Computed values

[TM] W4Mo3 [C2/m], neutral W vacancy (site 2 of 2), 28-atom cell, Mo-rich (remark: doubtful: it includes the strain energy of another functional's geometry): formation energy E_f = 3.91 eV
[r²SCAN] manganese cobalt phosphide MnCoP6 [C2/m], neutral v_P center (site 2 of 4), 32-atom cell, chemical potentials of the pure elements: formation energy E_f = 2.59 eV
[PET-MAD-S 1.6 (machine-learned potential)] Zr5TiN6 [C2/m], neutral Zr vacancy (site 2 of 3), 36-atom cell, from the pure elements: formation energy E_f = 2.66 eV
[r²SCAN] TiFe4Zn [F-43m], neutral Fe-on-Zn antisite, 24-atom cell, from the pure elements (remark: doubtful): formation energy E_f = -0.45 eV
[r2SCAN+D3(BJ)] Cd2SeTe [Pmm2], neutral v_Te center (site 1 of 3), 24-atom cell, chemical potentials of the pure elements: formation energy E_f = 2.79 eV
[PET-MAD-S 1.6 (machine-learned potential)] intermetallic Mg3Y4Ru2 [P2/m], neutral Ru_Mg center (10-fold site), 36-atom cell, chemical potentials of the pure elements: formation energy E_f = 0.53 eV
[MACE-MPA-0 (machine-learned potential)] intermetallic TiCo4Al3 [I4/mmm], neutral v_Ti center, 32-atom cell, chemical potentials of the pure elements: formation energy E_f = 3.29 eV
[r²SCAN] intermetallic Mg2HfIn [P4/mmm], neutral In_Mg center, 32-atom cell, chemical potentials of the pure elements: formation energy E_f = -0.50 eV
[PBEsol] MnFe5CoNi [Immm], neutral Ni-on-Co antisite, 32-atom cell, from the pure elements: formation energy E_f = 0.30 eV
[PBEsol] intermetallic LaPdCd [P31m], neutral v_Cd center, 27-atom cell, chemical potentials of the pure elements: formation energy E_f = 1.61 eV
[rev-vdW-DF2] Mo4S3Se3Te2 [Cm], neutral v_S center (site 3 of 3), 24-atom cell, chemical potentials of the pure elements (remark: doubtful: it relaxed to a cell whose proportions differ from the given one's by over 8%): formation energy E_f = 3.46 eV
[PET-OMat-S (machine-learned potential)] In9Sn2Bi [P4/mmm], neutral Sn-on-In antisite (site 1 of 4), 24-atom cell, from the pure elements (remark: doubtful: it relaxed to a cell whose proportions differ from the given one's by over 8%): formation energy E_f = 0.00 eV
[PBEsol] intermetallic Mg2AuAg [P4/mmm], neutral v_Mg center, 32-atom cell, chemical potentials of the pure elements: formation energy E_f = 1.75 eV
[SevenNet-0 (machine-learned potential)] GdZnAsO [P4/nmm], neutral Zn vacancy, 32-atom cell, from the pure elements: formation energy E_f = 0.87 eV
[BEEF-vdW] Cd5ZnS5Te [Cm], neutral v_S center (site 3 of 5), 36-atom cell, chemical potentials of the pure elements (remark: doubtful: it includes the strain energy of another functional's geometry): formation energy E_f = 2.35 eV
[LDA] BaPdN [P42/mmc], neutral H interstitial, 24-atom cell, from the pure elements (remark: doubtful: it includes the strain energy of another functional's geometry): formation energy E_f = -0.09 eV
[r²SCAN] Ca3Mg7Ag4 [C2/m], neutral Mg interstitial, 42-atom cell, from the pure elements: formation energy E_f = 0.71 eV
[PET-OMAD-S (machine-learned potential)] intermetallic RhPdCuAl [F-43m], neutral Al_Rh center, 32-atom cell, chemical potentials of the pure elements: formation energy E_f = 0.59 eV
[PET-OMat-S (machine-learned potential)] CaCu2Ga3 [P6/mmm], neutral Ga-on-Cu antisite, 36-atom cell, from the pure elements: formation energy E_f = 0.33 eV
[LDA] Ga3Al3PAs5 [Pm], neutral v_Al center (site 3 of 3), 24-atom cell, chemical potentials of the pure elements (remark: doubtful: it includes the strain energy of another functional's geometry): formation energy E_f = 4.06 eV
[mBEEF] silver aluminum telluride AgAl2Te4 [P-42m], neutral Te_i center, 28-atom cell, chemical potentials of the pure elements (remark: doubtful: it includes the strain energy of another functional's geometry): formation energy E_f = 0.63 eV
[HSE06] Zr2TiPdTe8, neutral Te vacancy (site 6 of 8) in a sheet, 36-atom cell, from the pure elements (remark: doubtful: it includes the strain energy of another functional's geometry): formation energy E_f = 2.28 eV
[optPBE-vdW] intermetallic Sc3Ir2Sn [P4/mmm], neutral O_i center, 24-atom cell, chemical potentials of the pure elements (remark: doubtful: it includes the strain energy of another functional's geometry): formation energy E_f = -3.42 eV
[PBEsol] Mg3Zn5Se4Te4 [Pm], neutral v_Te center (site 2 of 4), 32-atom cell, chemical potentials of the pure elements: formation energy E_f = 2.94 eV
[PBEsol] HfFe2Ge [Fm-3m], neutral Hf vacancy, 32-atom cell, from the pure elements (remark: doubtful): formation energy E_f = 4.09 eV
[PBEsol] Cd5ZnSe5Te [Pmm2], neutral v_Cd center (site 3 of 5), 24-atom cell, chemical potentials of the pure elements: formation energy E_f = 2.37 eV
[PBEsol] indium gallium aluminum nitride InGaAl2N4 [Amm2], neutral v_In center, 32-atom cell, chemical potentials of the pure elements: formation energy E_f = 5.91 eV
[PET-OMAD-S (machine-learned potential)] silver indium tin antimonide Ag10In3SnSb2 [Pm], neutral v_Sb center (next to 5 Ag, 2 In and 2 Sn), 32-atom cell, chemical potentials of the pure elements: formation energy E_f = 0.68 eV
[HSE06] MgZn7SeTe7 [Cm], neutral v_Te center (site 7 of 7), 32-atom cell, chemical potentials of the pure elements (remark: doubtful: it includes the strain energy of another functional's geometry): formation energy E_f = 3.34 eV
[r²SCAN] intermetallic CuIn2Sn2 [C2/c], neutral Sn_i center, 30-atom cell, chemical potentials of the pure elements (remark: doubtful: it includes the strain energy of another functional's geometry): formation energy E_f = 1.42 eV
[PBEsol] Ga2AlBAs4 [P-42m], neutral B_As center, 64-atom cell, chemical potentials of the pure elements: formation energy E_f = 2.36 eV
[r2SCAN+D3(BJ)] barium ruthenium oxide Ba2Ru3O10 [P-1], neutral v_O center (site 2 of 4), 30-atom cell, chemical potentials of the pure elements: formation energy E_f = 0.98 eV